At the r²SCAN+rVV10 level, Ag2CdSnTe4 (I-42m, #121) shows a NN Ag–Te separation of 2.76 Å, a NN Sn–Te separation of 2.78 Å and a NN Cd–Te separation of 2.85 Å.
At the r²SCAN+rVV10 level, a (10-11)-oriented surface of Tb5Sb3 (P63/mcm, #193) (outermost layer half a plane of Tb, subsurface Sb) shows a workfunction of 3.14 eV.